DFT results

trigonal RbNaHgF6 (P312), (11-20)-oriented surface, 8.8 Å thick
functional: r2SCAN
E_surf: 0.25 J/m²

monoclinic ZnBi2O4 (C2/m), (010)-oriented surface, 3.4 Å thick
functional: r2SCAN
E_surf: 0.47 J/m²

V2Ni3 (Cmcm), (100) surface, 19.0 Å film
functional: PBEsol
E_surf: 3.00 J/m²

orthorhombic TiTaMo3 (Fmm2), (010)-oriented surface, 6.8 Å thick
functional: r2SCAN+SOC
remark: doubtful: it includes the strain energy of another functional's geometry
E_surf: 2.72 J/m²

Mn3Ge2 (R-3m), (10-11) surface, 12.6 Å film
functional: r2SCAN
remark: doubtful
E_surf: 1.23 J/m²

orthorhombic Ti2VSi2Ge (Cmmm), (010)-oriented surface, 12.8 Å thick
functional: PBEsol
E_surf: 1.28 J/m²

Heusler NbCo2Al (Fm-3m), (110) surface, 8.3 Å film
functional: r2SCAN
remark: doubtful: it includes the strain energy of another functional's geometry
E_surf: 2.66 J/m²

tetragonal FePtNi2 (I4/mmm), (100)-oriented surface, 7.3 Å thick
functional: BEEF-vdW
remark: doubtful: it includes the strain energy of another functional's geometry
E_surf: 2.09 J/m²

Ca2Pt2In (C2/c), (100) surface, 14.5 Å film
functional: optB88-vdW
remark: doubtful: it includes the strain energy of another functional's geometry
E_surf: 1.13 J/m²

orthorhombic Zr6FeCo5 (Cmmm), (010)-oriented surface, 6.7 Å thick
functional: PBEsol
E_surf: 1.79 J/m²

tetragonal GeSc2Te4 (I-4m2), (100)-oriented surface, 8.7 Å thick
functional: PET-OMat-S (machine-learned potential)
E_surf: 0.23 J/m²

monoclinic CsAgS3 (C2/c), (100)-oriented surface, 11.2 Å thick
functional: r2SCAN
E_surf: 0.48 J/m²